formula; symmetry; theory; volume per atom [Å3/atom]
SrMgPdAg; #160; SevenNet-l3i5 (machine-learned potential); 25.3